Computed values

compound & space group & theory & result & experiment \\
\hline
SmAg2Ge2 & I4/mmm & DFT (r2SCAN) & R(450 nm) 46 %; R(550 nm) 46 %; R(633 nm) 48 %; R(650 nm) 49 % & - \\
F$_5$K$_4$Tl & Immm & DFT (r2SCAN) & average volume per atom 19 Å³ per atom & - \\
MgB$_3$O$_3$(OH)$_5$·5H$_2$O & P$\bar{1}$ & r2SCAN+rVV10 & ΔE$_{hull}$ 0.0 meV atom⁻¹; E$_{coh}$ 4.49 eV per atom; density 1.94 g/cm3 & density = 1.847 g/cm³ (kurnakovite, measured specific gravity) \\
Bi$_5$MoZr$_{10}$ & I422 & DFT (r2SCAN) & ε″ (interband, 3 eV) 13; ε″ (interband, 5 eV) 12 & - \\
Bi$_2$S$_9$Y$_4$ & P$\bar{3}$c1 & r2SCAN+rVV10 shifted to the HSE06 gap & absorption threshold for vertical transitions at α = 1 μm⁻¹ 3.16 eV; calculated absorption onset relative to the band gap 0.29 eV; absorption threshold for vertical transitions at α = 10 μm⁻¹ 3.23 eV; optical absorption coefficient for vertical transitions at a wavelength of 589 nm 0.00 per μm; theoretical maximum power conversion efficiency of a 0.5 μm thick solar cell from direct absorption 3.0 % & - \\
Ag$_2$Cs$_2$GeS$_4$ & Fddd & r2SCAN+rVV10 & average volume per atom 28 Å³ per atom & - \\
LaMg$_2$Sn$_2$Zn$_2$ & R$\bar{3}$m & DFT (r2SCAN) & K$_0$ 56 GPa & - \\
SrCu4Ga6 & P-6m2 & DFT (r2SCAN) & PDOS(E$_F$) of strontium 4d orbitals per eV per atom of Sr 0.29; PDOS(E$_F$) of copper 3d orbitals per eV per atom of Cu 0.076; PDOS(E$_F$) of gallium 4s orbitals per eV per atom of Ga 0.080; PDOS(E$_F$) of gallium 4p orbitals per eV per atom of Ga 0.27 & - \\
CoIr$_2$Mo & Ama2 & DFT (r2SCAN) & unsigned on-site spin magnetic moment (Co, w/ SOC) 1.59 Bohr magnetons & - \\
SSe$_3$Ti$_2$ & Pm & r2SCAN+rVV10 & N(E$_F$) 0.13 per eV per atom & - \\
Au$_2$PdSc$_8$ & C2/m & DFT (r2SCAN) & elastic modulus c$_{11}$ 126 GPa; elastic modulus c$_{12}$ 50.9 GPa; elastic modulus c$_{13}$ 57.3 GPa; elastic modulus c$_{22}$ 139 GPa; elastic modulus c$_{23}$ 61.2 GPa; elastic modulus c$_{33}$ 130 GPa & - \\
Ga$_4$V$_2$Y & I4/mmm & DFT (r2SCAN) & resistivity–mean free path product along the worst axis 42.3 ×10⁻¹⁶ Ω m² & - \\
Sc4Ga2S & C2/m & DFT (r2SCAN) & EFG V$_{zz}$ (Ga) -2.29 ×10²¹ V/m²; electric field gradient asymmetry η at the gallium nucleus 0.73; absolute value of eQV_zz/h at the gallium nucleus 9.46 MHz; highest Ga NQR frequency 5.14 MHz; EFG V$_{zz}$ (S) -1.26 ×10²¹ V/m²; electric field gradient asymmetry η at the sulfur nucleus 0.78 & - \\
C$_{16}$H$_{32}$Co$_3$N$_6$O$_{16}$S$_2$ & P$\bar{1}$ & r2SCAN+rVV10 & formation energy per atom -0.6 eV per atom & - \\
O$_{12}$Rb$_2$SrV$_4$ & P4/nbm & DFT (r2SCAN) & EFG V$_{zz}$ (Rb) 2.23 ×10²¹ V/m²; electric field gradient asymmetry η at the rubidium nucleus 0.74; absolute value of eQV_zz/h at the rubidium nucleus 7.19 MHz; highest Rb NQR frequency 3.91 MHz; EFG V$_{zz}$ (Sr) 0.22 ×10²¹ V/m²; electric field gradient asymmetry η at the strontium nucleus 0.00 & - \\
Ag$_6$Al$_6$Y & Immm & DFT (r2SCAN) & resistivity–mean free path product along the worst axis 26.9 ×10⁻¹⁶ Ω m² & - \\